Calculated properties

compound & symmetry & method & result \\
\hline
(NH4)2MnCl6 & I4/m & r2SCAN+U+rVV10 & electron DOS mass m$_{de}$ 1.3 m₀; CB effective density of states at room temperature 3.7e+19 cm^-3; energy separation to the next conduction band of the same spin 0.41 eV; m$_{h}$ 1.6 m₀; valence-band density-of-states effective mass 5.9 m₀; effective density of states in the valence band at room temperature 3.6e+20 cm^-3 \\
Au4 Nb5 Pd1 & P4/mmm & r2SCAN & elastic stiffness C11 286 GPa; elastic stiffness C12 114 GPa; elastic stiffness C13 169 GPa; elastic stiffness C33 280 GPa; elastic stiffness C44 116 GPa; elastic stiffness C66 35.6 GPa \\
F1 O2 W1 & Pc & r2SCAN+U & mean W Bader volume 10.0 Å3; mean O Bader volume 15.4 Å3; mean F Bader volume 14.4 Å3 \\
Cu1 Ga3 La2 Rh4 & P$\bar{4}$m2 & r2SCAN & ΔE$_{f}$ -0.76 eV atom⁻¹ \\
Ge1 In1 Ir1 & Pnma & r2SCAN & (ρλ)_max (worst transport axis) 17.2 ×10⁻¹⁶ Ω m² \\
Li3CuO2 & Ibam & HSE06 & computed E$_{g}$ (direct) 3.14 eV; computed energy gap including spin-orbit interaction 3.13 eV \\
Ba2Ga2SiO7 & P21 & r2SCAN & elastic stiffness C11 141 GPa; elastic stiffness C12 63.4 GPa; elastic stiffness C13 62.3 GPa; elastic stiffness C22 163 GPa; elastic stiffness C23 73.3 GPa; elastic stiffness C33 161 GPa \\
Cu5 Pt2 & C2/c & r2SCAN & (ρλ)_max (worst transport axis) 16.1 ×10⁻¹⁶ Ω m² \\